DFT results

Crystal & System & Method & Remark & E_seg relative to a substitutional site in bulk WSi2 (negative if bound) [eV] \\
\hline
C11b WSi2 with Mo substituted on Si sites at the (112)[1-10] symmetric tilt grain boundary & solute on the most highly compressed Si site, 0.82 nm² of boundary per solute atom & r2SCAN & not checked against measurements & -0.49 \\
S substituting for Si at the coincidence interface of tetragonal WSi2(110) with Ti-terminated TiN(111) & solute at the most open of the Si sites, 0.71 nm² of interface per solute, matching 4:9 surface unit cells, rotated 0.2°, TiN at 1.2% and 0.4% strain & r2SCAN & not checked against measurements; an idealized interface, with no sites tried inside the TiN & -0.93 \\